1. LaIrSbO (100) surface in P4/nmm, No. 129, 8.4-Å-thick slab: SevenNet-l3i5 (machine-learned potential) surface energy σ 0.70 J m-2
2. V7Ru5 in Cmmm, (010) surface, 18.9 Å film: HISS work function 4.84 eV
3. MgTi4O8 (001) surface in F-43m, No. 216, 4.2-Å-thick slab: BEEF-vdW (remark: doubtful: it includes the strain energy of another functional's geometry) surface energy σ 0.64 J m-2
4. Mg2CuAl (11-20) surface in P63/mmc, No. 194, 10.9-Å-thick slab: DFT-HSE06 (remark: doubtful: it includes the strain energy of another functional's geometry) surface energy σ 0.94 J m-2